Compound; Symmetry; Theory; Result
Bi2FeSc8; Immm, No. 71; r2SCAN; Fe-site μ_spin magnitude (incl. SOC) 0.62 Bohr magnetons
CuPt2Fe; P4/mmm, No. 123; r2SCAN; "Fe-site μ_spin magnitude (incl. SOC) 3.33 Bohr magnetons; Pt-site μ_spin magnitude (incl. SOC) 0.28 Bohr magnetons; net spin moment μ_S from a spin-orbit calculation 3.79 μB per formula unit"
MnLa2SbO7; Imma, No. 74; r²SCAN+U; "Mn-site μ_spin magnitude (incl. SOC) 3.50 Bohr magnetons; net spin moment μ_S from a spin-orbit calculation 4.00 μB per formula unit"
NpSc2Li3S6; C2/m, No. 12; r2SCAN; Np-site μ_spin magnitude (incl. SOC) 3.38 Bohr magnetons
La2MnIr4Si3; P-4m2; r2SCAN; Mn-site μ_spin magnitude (incl. SOC) 3.50 Bohr magnetons
NaTlCuCl6; C2; r²SCAN+U+rVV10; Cu-site μ_spin magnitude (incl. SOC) 0.61 Bohr magnetons
Pt6CoMn; P4/mmm, No. 123; r2SCAN; "Mn-site μ_spin magnitude (incl. SOC) 4.11 Bohr magnetons; Co-site μ_spin magnitude (incl. SOC) 2.33 Bohr magnetons"
PuPaCdO6; P4_2nm, No. 102; r2SCAN; Pu-site μ_spin magnitude (incl. SOC) 2.55 Bohr magnetons
CuNiZrTe3; C2/m; r2SCAN; Ni-site μ_spin magnitude (incl. SOC) 0.51 Bohr magnetons
GaIrFe; P-62m, No. 189; r2SCAN; "Fe-site μ_spin magnitude (incl. SOC) 3.21 Bohr magnetons; net spin moment μ_S from a spin-orbit calculation 3.42 μB per formula unit"
RbGeVTe3; P2_1/m, No. 11; r²SCAN+rVV10; "V-site μ_spin magnitude (incl. SOC) 2.09 Bohr magnetons; Te-site μ_spin magnitude (incl. SOC) 0.09 Bohr magnetons; net spin moment μ_S from a spin-orbit calculation 2.03 μB per formula unit"
Pt14CrV; P4/mmm, No. 123; r2SCAN; "V-site μ_spin magnitude (incl. SOC) 1.13 Bohr magnetons; Cr-site μ_spin magnitude (incl. SOC) 3.01 Bohr magnetons"
OsSr2KO5; Immm, No. 71; r2SCAN; Os-site μ_spin magnitude (incl. SOC) 1.16 Bohr magnetons
WCsF6; C2/c, No. 15; r²SCAN+U; "W-site μ_spin magnitude (incl. SOC) 0.43 Bohr magnetons; net spin moment μ_S from a spin-orbit calculation 0.96 μB per formula unit"
NpIn2Br8; C2/m, No. 12; r²SCAN+rVV10; "Np-site μ_spin magnitude (incl. SOC) 2.81 Bohr magnetons; net spin moment μ_S from a spin-orbit calculation 2.88 μB per formula unit"
Os2Gd3O10; P-1, No. 2; r2SCAN; "Gd-site μ_spin magnitude (incl. SOC) 6.84 Bohr magnetons; Os-site μ_spin magnitude (incl. SOC) 0.47 Bohr magnetons"
FrUZrTe5; Pmma; r²SCAN+rVV10; "U-site μ_spin magnitude (incl. SOC) 2.19 Bohr magnetons; net spin moment μ_S from a spin-orbit calculation 2.22 μB per formula unit"
Np2UCs3Se6; C2/m, No. 12; r²SCAN+rVV10; "U-site μ_spin magnitude (incl. SOC) 2.53 Bohr magnetons; Np-site μ_spin magnitude (incl. SOC) 3.61 Bohr magnetons; net spin moment μ_S from a spin-orbit calculation 10.65 μB per formula unit"
AuPd2AgF8; P-1, No. 2; r²SCAN+rVV10; "Ag-site μ_spin magnitude (incl. SOC) 0.38 Bohr magnetons; Au-site μ_spin magnitude (incl. SOC) 0.48 Bohr magnetons"
Ir6Rh3Cr; P2_1/m, No. 11; r2SCAN; Cr-site μ_spin magnitude (incl. SOC) 2.21 Bohr magnetons
TaHfCe2N5; Cmc2_1, No. 36; r2SCAN; Ce-site μ_spin magnitude (incl. SOC) 0.73 Bohr magnetons
Sn3Co2La3; C2/m, No. 12; r2SCAN; Co-site μ_spin magnitude (incl. SOC) 0.56 Bohr magnetons
Au2MnMg; P4/mmm, No. 123; r2SCAN; Mn-site μ_spin magnitude (incl. SOC) 4.20 Bohr magnetons
CsK2YbCr2O8; Cm; r²SCAN+U; "Yb-site μ_spin magnitude (incl. SOC) 0.64 Bohr magnetons; Cr-site μ_spin magnitude (incl. SOC) 0.69 Bohr magnetons; net spin moment μ_S from a spin-orbit calculation 1.10 μB per formula unit"
Li2CeSbS4; Imma; r2SCAN; "Ce-site μ_spin magnitude (incl. SOC) 0.98 Bohr magnetons; net spin moment μ_S from a spin-orbit calculation 0.99 μB per formula unit"
BiCu3O8Se2Cl francisite; -; r²SCAN+rVV10; "Cu-site μ_spin magnitude (incl. SOC) 0.67 Bohr magnetons; net spin moment μ_S from a spin-orbit calculation 2.99 μB per formula unit"
PuTh2S3; C2/m, No. 12; r2SCAN; Pu-site μ_spin magnitude (incl. SOC) 4.72 Bohr magnetons
SnZnBa4; C2/c, No. 15; r2SCAN; "Zn-site μ_spin magnitude (incl. SOC) 0.36 Bohr magnetons; net spin moment μ_S from a spin-orbit calculation 0.87 μB per formula unit"
TaIn2Br6; P-1, No. 2; r²SCAN+rVV10; Ta-site μ_spin magnitude (incl. SOC) 0.56 Bohr magnetons
Gd2EuTe4; P2/m, No. 10; r²SCAN+rVV10; "Eu-site μ_spin magnitude (incl. SOC) 6.80 Bohr magnetons; Gd-site μ_spin magnitude (incl. SOC) 7.02 Bohr magnetons; net spin moment μ_S from a spin-orbit calculation 20.93 μB per formula unit"
AmNa5O4; Immm, No. 71; r2SCAN; "Am-site μ_spin magnitude (incl. SOC) 5.22 Bohr magnetons; net spin moment μ_S from a spin-orbit calculation 5.81 μB per formula unit"
YbOs2Si2; I4/mmm; r2SCAN; Yb-site μ_spin magnitude (incl. SOC) 0.21 Bohr magnetons